crystal & space group & case & functional & remark & result & lab value \\
\hline
trigonal GaAl2AsSb2 & P3m1 & - & PET-OMAD-S (machine-learned potential) & - & wavenumber of the lowest-lying optical phonon at the Brillouin zone centre (negative if imaginary) 41.88 cm⁻¹ & - \\
Ca3Ti2SnO9 & Cm & - & MACE-MPA-0 (machine-learned potential) & - & wavenumber of the lowest-lying optical phonon at the Brillouin zone centre (negative if imaginary) -28.90 cm⁻¹ & - \\
WMoN2 & P3m1 & - & PET-OMAD-S (machine-learned potential) & - & wavenumber of the lowest-lying optical phonon at the Brillouin zone centre (negative if imaginary) 86.10 cm⁻¹ & - \\
t-tellurium & - & +1.5% [11-20] uniaxial strain & PBE+D3(BJ) & - & wavenumber of the lowest-lying optical phonon at the Brillouin zone centre (negative if imaginary) 77.77 cm⁻¹ & - \\
Li2PdO2 & Immm & +1% biaxial strain in the (100) plane & PET-OMat-S (machine-learned potential) & - & wavenumber of the lowest-lying optical phonon at the Brillouin zone centre (negative if imaginary) 210.1 cm⁻¹ & - \\
trigonal ordered Ga0.5In0.5Sb & P3m1 & - & PBE & - & wavenumber of the lowest-lying optical phonon at the Brillouin zone centre (negative if imaginary) 34.15 cm⁻¹ & - \\
orthorhombic tridymite (silica) & C222_1 & - & PBEsol & - & wavenumber of the lowest-lying optical phonon at the Brillouin zone centre (negative if imaginary) 44.92 cm⁻¹; average high-frequency dielectric constant 2.215 & SiO2 (amorphous): electronic permittivity 2.13 \\
cubic SrTiO3 & Pm-3m & +1.5% biaxial strain in the (001) plane & r²SCAN+D3(BJ) & - & wavenumber of the lowest-lying optical phonon at the Brillouin zone centre (negative if imaginary) -165.8 cm⁻¹; average high-frequency dielectric constant 5.656 & unstrained SrTiO3 (Pm-3m): electronic permittivity 6.1 (refractive index squared) \\
diamond (carbon) & - & (111) in-plane biaxial strain of -0.5% & r²SCAN+D3(BJ) & - & wavenumber of the lowest-lying optical phonon at the Brillouin zone centre (negative if imaginary) 1334 cm⁻¹ & - \\
tetragonal potassium lanthanum tin oxide KLaSn2O6 & P4/mmm & - & MACE-MPA-0+D3(BJ) (machine-learned potential) & - & wavenumber of the lowest-lying optical phonon at the Brillouin zone centre (negative if imaginary) 62.55 cm⁻¹ & - \\
CuPt-ordered Ga0.5Al0.5As & - & +1.5% [0001] uniaxial strain & GFN1-xTB (tight binding) & - & wavenumber of the lowest-lying optical phonon at the Brillouin zone centre (negative if imaginary) 45.90 cm⁻¹ & - \\
cubic Al3BN4 & P-43m & - & PBE & - & wavenumber of the lowest-lying optical phonon at the Brillouin zone centre (negative if imaginary) 332.8 cm⁻¹; average high-frequency dielectric constant 4.869 & - \\
trigonal sodium calcium lanthanum bromide NaCaLaBr6 & P312 & - & PET-MAD-S 1.6 (machine-learned potential) & - & wavenumber of the lowest-lying optical phonon at the Brillouin zone centre (negative if imaginary) 40.43 cm⁻¹ & - \\
trigonal MoSSe & P-3m1 & (0001) in-plane biaxial strain of -4.5% & GFN1-xTB (tight binding) & doubtful: it relaxed to a cell whose proportions differ from the given one's by over 8% & wavenumber of the lowest-lying optical phonon at the Brillouin zone centre (negative if imaginary) 22.08 cm⁻¹ & - \\
PbFI & - & freestanding sheet, -0.75% in-plane biaxial strain & SevenNet-l3i5 (machine-learned potential) & - & wavenumber of the lowest-lying optical phonon at the Brillouin zone centre (negative if imaginary) 37.95 cm⁻¹ & - \\
rhombohedral gallium aluminum oxide GaAlO3 & R-3c & - & PBE+D3(BJ) & - & wavenumber of the lowest-lying optical phonon at the Brillouin zone centre (negative if imaginary) -154.6 cm⁻¹ & - \\
tetragonal magnesium niobate & P4_2/mnm & - & SevenNet-l3i5 (machine-learned potential) & - & wavenumber of the lowest-lying optical phonon at the Brillouin zone centre (negative if imaginary) -103.6 cm⁻¹ & - \\
trigonal MnFe2Ni9 intermetallic & P-3m1 & - & PBEsol & - & wavenumber of the lowest-lying optical phonon at the Brillouin zone centre (negative if imaginary) 132.9 cm⁻¹ & - \\
calcite-type gallium borate & - & - & PBE & - & wavenumber of the lowest-lying optical phonon at the Brillouin zone centre (negative if imaginary) 205.6 cm⁻¹; average high-frequency dielectric constant 3.720; long-wavelength index of refraction (isotropic average) 1.929; signed birefringence (n_ε − n_ω) -0.117 & - \\
orthorhombic lead titanium telluride PbTiTe3 & Amm2 & - & MACE-MPA-0 (machine-learned potential) & doubtful: it relaxed to a cell whose proportions differ from the given one's by over 8% & wavenumber of the lowest-lying optical phonon at the Brillouin zone centre (negative if imaginary) -41.83 cm⁻¹ & - \\
tetragonal ordered MgS0.5Se0.5 & P-4m2 & - & PBE & - & wavenumber of the lowest-lying optical phonon at the Brillouin zone centre (negative if imaginary) 104.4 cm⁻¹ & - \\
LaYO3 & P3m1 & -0.5% biaxial strain in the (10-10) plane & SevenNet-l3i5+D3(BJ) (machine-learned potential) & - & wavenumber of the lowest-lying optical phonon at the Brillouin zone centre (negative if imaginary) 113.5 cm⁻¹ & - \\
tetragonal rubidium lithium tantalum oxide RbLiTa2O6 & P4/mmm & - & PBEsol & - & wavenumber of the lowest-lying optical phonon at the Brillouin zone centre (negative if imaginary) -206.2 cm⁻¹; average high-frequency dielectric constant 5.567 & - \\
wurtzite BP & P63mc & - & PET-OMat-S+D3(BJ) (machine-learned potential) & - & wavenumber of the lowest-lying optical phonon at the Brillouin zone centre (negative if imaginary) 209.7 cm⁻¹ & - \\
cubic rubidium tin bromide & Pm-3m & +1% equibiaxial strain in (111), other strain components zero & PBE & - & wavenumber of the lowest-lying optical phonon at the Brillouin zone centre (negative if imaginary) -40.35 cm⁻¹ & - \\
HgBe3S2Se2 & P3m1 & - & PBEsol & - & wavenumber of the lowest-lying optical phonon at the Brillouin zone centre (negative if imaginary) 38.45 cm⁻¹; average high-frequency dielectric constant 6.778; long-wavelength index of refraction (isotropic average) 2.603 & - \\
H2FeO2 & - & sheet, +0.5% biaxial strain in its plane & MACE-MPA-0 (machine-learned potential) & - & wavenumber of the lowest-lying optical phonon at the Brillouin zone centre (negative if imaginary) 188.5 cm⁻¹ & - \\
CdSnS2 & R3m & -0.75% uniaxial strain along [1-100] & PBE+D3(BJ) & - & wavenumber of the lowest-lying optical phonon at the Brillouin zone centre (negative if imaginary) 36.52 cm⁻¹ & - \\
hexagonal BiPbAsI2 & P-6m2 & - & rVV10 & - & wavenumber of the lowest-lying optical phonon at the Brillouin zone centre (negative if imaginary) -39.52 cm⁻¹ & - \\
InGaAlSb3 & Imm2 & - & PBEsol & - & wavenumber of the lowest-lying optical phonon at the Brillouin zone centre (negative if imaginary) 41.04 cm⁻¹ & - \\
Ba2SbNbS6 & P-3m1 & - & PET-MAD-S 1.6 (machine-learned potential) & - & wavenumber of the lowest-lying optical phonon at the Brillouin zone centre (negative if imaginary) -70.12 cm⁻¹ & - \\
hexagonal cadmium telluride & - & - & Stillinger-Weber (force field) & - & wavenumber of the lowest-lying optical phonon at the Brillouin zone centre (negative if imaginary) 53.43 cm⁻¹ & - \\